Simulation summary

Crystal, Symmetry, Functional, E_form [eV atom⁻¹]
trigonal BaLuO6I, P312, DFT (PBEsol), -2.01